DFT results

When AuP (Imma, no. 74) is calculated with DFT (r2SCAN), the mean electronic permittivity is 10.60, the mean static permittivity is 10.8, the mean polar phonon is 8 meV and the mean phonon is 27 meV. When Ag$_2$GeS$_3$ (Cmc2$_1$, no. 36) is calculated with DFT (r2SCAN), the mean electronic permittivity is 7.20, the mean static permittivity is 10.4, the mean polar phonon is 29 meV and the mean phonon is 22 meV. We ran DFT (r2SCAN) on beta-Y$_2$Si$_2$O$_7$ and found that its mean electronic permittivity is 3.10, its mean static permittivity is 8.6, its mean polar phonon is 73 meV and its mean phonon is 56 meV. When Bi$_4$Te$_5$S (Cm, no. 8) is calculated with r2SCAN+rVV10 and r2SCAN, the mean electronic permittivity is 22.24. When SrNiF$_6$ (R$\bar{3}$m, no. 166) is calculated with r2SCAN+U and r2SCAN, the mean electronic permittivity is 2.97. When TbPtSb (F$\bar{4}$3m, no. 216) is calculated with DFT (r2SCAN), the mean electronic permittivity is 17.86. We ran DFT (r2SCAN) on SrCa$_3$Ge$_2$ (Pmc2$_1$, no. 26) and found that its mean electronic permittivity is 12.60. We ran DFT (r2SCAN) on WMo$_3$S$_8$ (P$\bar{6}$m2, no. 187) and found that its mean electronic permittivity is 11.50, its mean static permittivity is 11.5, its mean polar phonon is 49 meV and its mean phonon is 36 meV. When Bi$_2$Sb$_2$Te$_3$Se$_3$ (R3m, no. 160) is calculated with r2SCAN+rVV10 and r2SCAN, the mean electronic permittivity is 22.66. When half-Heusler LiAlGe is calculated with DFT (r2SCAN), the mean electronic permittivity is 13.49. We ran DFT (r2SCAN) on AgVO$_2$(SeO$_3$) (Pbcm, no. 57) and found that its mean electronic permittivity is 5.33. We ran DFT (r2SCAN) on CsMgPO4·6H2O (F-43m) and found that its mean electronic permittivity is 2.25. When BeCdSn2As4 (I-4) is calculated with r2SCAN+rVV10 and r2SCAN, the mean electronic permittivity is 12.96. We ran DFT (r2SCAN) on TiFeCoAl (F$\bar{4}$3m, no. 216) and found that its mean electronic permittivity is 35.60. When Sr3GeO (Pnma) is calculated with r2SCAN+rVV10 and r2SCAN, the mean electronic permittivity is 11.45. We ran DFT (r2SCAN) on SrC$_2$O$_4$·H$_2$O (P$\bar{1}$, no. 2) and found that its mean electronic permittivity is 2.37.